Computed values

monoclinic Br3Fr2I2K3 (C2/m) by PBEsol => total (electronic + ionic) dielectric constant 6.4
monoclinic O6SrV2 (C2/m), under 6 GPa by r²SCAN => total (electronic + ionic) dielectric constant 21.8
monoclinic BeSe2Te3Zn4 (Cm) by PBEsol (remark: doubtful) => total (electronic + ionic) dielectric constant 10.7
Al2SiSe (I-42d) by PBEsol (remark: doubtful) => total (electronic + ionic) dielectric constant 13.4
tetragonal AlB2N2P (I-4m2) by PBEsol (remark: doubtful) => total (electronic + ionic) dielectric constant 11.3
monoclinic AgCNS by r²SCAN (remark: doubtful: it relaxed to a cell whose proportions differ from the given one's by over 8%) => total (electronic + ionic) dielectric constant 10.9
hexagonal InKO2 (P63/mmc), under biaxial strain of +1% in the (11-20) plane by r²SCAN => total (electronic + ionic) dielectric constant 9.9
GeO2 (Pna21), -1% uniaxial strain along [100] by r²SCAN => total (electronic + ionic) dielectric constant 5.1 [experiment: unstrained GeO2 (phase not stated): static permittivity 7.44 (in the basal plane, 298 K, infrared)]
rhombohedral Ag2Cl6InK (R-3) by PBEsol => total (electronic + ionic) dielectric constant 6.7
A-type O3Y2, +5.4% shear, axes [0001] and [11-20] by r²SCAN => total (electronic + ionic) dielectric constant 18.9 [experiment: O3Y2 (Ia-3): static permittivity 15 (gate dielectric)]
orthorhombic AgK2Sb (Cmcm), ε = -2.25% along [100], all other strain components zero by PBEsol (remark: doubtful) => total (electronic + ionic) dielectric constant 11.8
tetragonal Ga2MgSe4 (P-42m) by PBEsol+D3(BJ)-ATM => total (electronic + ionic) dielectric constant 10.1
Sc2O2S (C2/c) by r²SCAN => total (electronic + ionic) dielectric constant 28.2
orthorhombic O4ScV (Cmcm) by PBEsol => total (electronic + ionic) dielectric constant 14.6
Ca4Al3GaAs4O4 (P1) by r²SCAN => total (electronic + ionic) dielectric constant 12.3
rhombohedral Ca2In4O7S (R3m) by PBEsol => total (electronic + ionic) dielectric constant 12.1